| Formula | Space group | Case | Functional | Remark | Result |
|---|---|---|---|---|---|
| ordered In0.2Ga0.2Al0.6As(100) surface | Imm2 | 4.1 Å thick film | DFT (PBEsol) | - | electron affinity χ 3.8 eV |
| ordered Mg0.5Cd0.5Te(11-20) surface | R3m | 4.6 Å thick film | DFT (PBEsol) | - | calculated minimum direct band gap 2.576 eV |
| HfZrSe2Te2 | Pm | sheet, 1 layer | PBE+D3(BJ) | - | cleavage energy E_cl 0.5 J/m^2 |
| AlBN2 | Cm | (010) surface, 5.3 Å film | DFT (PBE) | - | calculated VBM–CBM gap 2.0 eV |
| La2OS2(010) surface | Pnma | 6.1 Å thick film | DFT (PBE) | - | valence band maximum below the vacuum level 4.8 eV |
| Ag3Cu3Sn2 | Pm | - | DFT (PBEsol) | - | DOS within ~0.4 eV of E_F 0.243 states/eV per atom |
| CdSiO3 | R32 | - | DFT (PBE) | doubtful | harmonic mean of the directional hole effective masses 1.329 mₑ |
| SrCa2F6 | I4/mmm | - | PBE+D3(BJ) | doubtful | harmonic mean of the directional hole effective masses 2.091 mₑ |
| GeBi2S2Te2 | - | Cl_S (6-fold site) in a sheet, substitution level 1/8 | DFT (PBE) | doubtful | work function φ 4.7 eV |
| NbSn2 | Fddd | (010) surface, 4.9 Å film | DFT (PBEsol) | - | DOS within ~0.2 eV of E_F 0.695 states/eV per atom |
| WTaSe3Te | P3m1 | Sb_W, substitution level 1/4 | optB88-vdW | - | DOS within ~0.4 eV of E_F 0.589 states/eV per atom |
| Co3NiSi4 | R3 | neutral Si vacancy (next to 6 Co, 1 Ni and 6 Si), 32-atom cell, from the pure elements | DFT (PBEsol) | - | formation enthalpy 1.8 eV |